Computed values

Calculations on vacancy-mediated migration of osmium in titanium disilicide (TiSi2) (space group Fddd, No. 70) (substitutional on the Ti site, paired with V_Ti, lattice parameters a < b < c) with r2SCAN yield a Bader charge of Os (at the transition state) of -1.66 e, a magnetic moment of Os (at the transition state) of 0 μB, a relaxation volume (at the transition state) of 4.2 Å³ and a shortest Os-Si distance (at the transition state) of 2.25 Å.
With rev-vdW-DF2, we obtain for As substituting for one Si atom in the top layer of the Co/Si-terminated CoSi2(110) surface (remark: this method missed its lab check on pure metals) a substitution energy (As taken from gaseous AsH3 minus 3/2 H2, Si returned to solid Si) of -1.15 eV and a segregation energy (from the like site 3.8 Å deep, negative if this site is favored) of -1.14 eV.